Calculated properties

InGaSb2 (space group I-42d) | r²SCAN with spin–orbit coupling (remark: The undoped crystal's own electrons and holes change the coefficient by 10 μV/K or more up to 10¹⁸ per cm³ at 300 K, up to 10¹⁹ at 600 K and up to 10¹⁹ at 900 K, and the second set's often at heavier doping and lower temperature too. Those values, of which some even have their sign reversed, hang on the gap, and on giving electrons and holes the same relaxation time. r2SCAN usually makes a gap too narrow. HSE06 gives these bands a gap of 0.39 eV) | S (undoped, 300 K) -108 μV K⁻¹ | S (undoped, 600 K) -90 μV K⁻¹ | S (undoped, 900 K) -123 μV K⁻¹